Simulation summary

According to ωB97M-V//r2SCAN+rVV10, C2H4 on Si(100)-(2×1) bearing a NH2–H pair on every dimer in the same-side (non-alternating) arrangement along the row (intact molecule, surface coverage 0.85 nm^-2) (remark: not checked against measurements; at best metastable, as a reacted form is lower in r2SCAN+rVV10) has an adsorption energy E_ads (negative = exothermic) of -0.22 eV. According to B2GP-PLYP-D3(BJ)//ωB97X-D3(BJ), gaseous GaCl(PH3) (name: chloro(phosphine)gallium) (remark: not checked against measurements) has a vertical ionization energy of 9.06 eV, an adiabatic IP of 8.22 eV, a vertical first electron affinity of 0.02 eV, an AEA of 0.15 eV and a first VDE of the corresponding monoanion of 0.29 eV. According to r2SCAN+rVV10//rev-vdW-DF2, solid Ga2(OtBu)6 (molecular crystal, space group P-1, 1 formula unit per primitive cell, hypothetical packing copied from the In analogue, an ordered model of a disordered crystal) (remark: the same calculation in rev-vdW-DF2 missed its lab check on differences between like compounds; melting and decomposition are ignored) has a log10 of the vapor pressure in Pa at 25 °C of -6.5, a log10 of the vapor pressure in Pa at 125 °C of -0.3, a log10 of the vapor pressure in Pa at 175 °C of 1.7, a log10 of the vapor pressure in Pa at 225 °C of 3.4 and a T_sub(P_vap = 1 Torr) of 459 K. According to ωB97M-V/C-PCM//B3LYP-D4, the aqueous cleavage of the Si-O bond of Si(OSiH3)(OH)2-OSiH3 (a cluster model of SiO2) by H2O2 (keeping its O-O bond) (3 further explicit waters, etchant at 1 mol/L, associative path) (remark: this method missed its lab check) has a Gibbs energy change ΔG for forming the prereaction complex from the separated reactants at 25 °C of 19.2 kJ/mol, a Gibbs free energy of the first transition state (Si-O bond formation and H transfer) relative to the separated reactants at 25 °C of 77.0 kJ/mol, a free-energy difference at 25 °C (first intermediate, an adduct, minus separated reactants) of 75.1 kJ/mol, a relative Gibbs energy of TS2 (hydrogen transfer, 25 °C, separated reactants as zero) of 84.8 kJ/mol, a Gibbs free energy of the second intermediate (adduct) relative to the separated reactants at 25 °C of 78.0 kJ/mol and a Gibbs free energy of TS3 (Si-O bond cleavage) relative to the separated reactants at 25 °C of 81.8 kJ/mol. According to r2SCAN, K on Ti's site in amorphous Ti42C17N41 (mean over sites) (remark: not checked against measurements; a learned potential made the glass) has a substitution energy with bulk K and bulk Ti as reference states of 5.38 eV. At the CCSD(T)//ωB97X-D3(BJ) level, the gas-phase ion-pair formation e⁻ + AsH2(iPr) → AsH(iPr)⁺ (rearranged) + H⁻ + e⁻ (remark: not checked against measurements) shows a thermochemical threshold at 0 K of 10.21 eV. At the PBEsol ΔSCF on r2SCAN+rVV10 geometries level, a surface Ru atom (bonded to 9 Ru, and to Ti of the adsorbate; 0.1 Å below the adsorbate-free surface's top heavy atom) beside intact adsorbed TiCl4 on bare (0001)-oriented ruthenium surface (coverage = 0.99/nm2) (remark: its lab check passed, but had no case like this) shows a Ru 3d5/2 core-level binding energy relative to EF (calibrated against one experimental peak) of 279.53 eV and a XPS chemical shift of Ru 3d5/2 from the substrate component of -0.46 eV. At the B2GP-PLYP-D3(BJ)//ωB97X-D3(BJ) level, the gas-phase dissociation Rh(hfac)(CO)2 → Rh(CO)2 + hfac (hfac: hexafluoroacetylacetonato) (remark: not checked against measurements) shows a BDE at 0 K of 4.63 eV. According to r2SCAN+rVV10, one Ne atom in OSG network (SiCOH) of composition Si22C22O33H66 with as many CH3 groups as silicon atoms (at the limiting aperture of a single model cell, centered 1.28 Å from the closest atom of the undeformed glass, with a nearest contact of 2.22 Å from diffusant Ne to network H) (remark: the glass is a bond-switching model) has a distance covered in the barrier-crossing hop of 5.4 Å, a net displacement of the most displaced host atom in the barrier-crossing event of 0.5 Å, a migration energy Em for that individual jump from its shallower side, computed with coarser settings of 0.19 eV and an activation energy for that single hop out of the deeper well (coarser computational settings) of 0.33 eV. According to PBEsol on rescaled r2SCAN geometries, a freestanding 0.48-nm-thick (111)-oriented thin film of Nb (columbium) (Im-3m) (conduction along [1-21] at 300 K, 5 atomic planes thick) (remark: not checked against measurements) has a G_ball/W of 4.05 G₀/nm, a ballistic Landauer conductance per cross-sectional area G/A of 0.661 ×10¹⁵ S/m², a ballistic conductance per unit area relative to bulk of 0.344 and a σ/σ_bulk (same constant τ) of 0.196. At the HSE06+D3(BJ)//r2SCAN+rVV10 level, a single Al atom adsorbed on monolayer 1T-PtSe2 (prior to any reaction with the substrate) (remark: the same calculation in r2SCAN+rVV10 missed its lab check) shows an Eb = E_slab + E_atom − E_slab+atom of 1.95 eV. At the r2SCAN+rVV10 level, tetragonal (P42/nmc) HfO2 with Dy on 12.5% of the cation sites and compensating vacancies on 3.12% of the O sites (stress-free, one quasi-random Hf28Dy4O62 cell) (remark: the tetragonal cell is distorted, and is tetragonal only on average; the cell is held, and may deform if free) shows an effective polar phonon frequency of 230 cm^-1.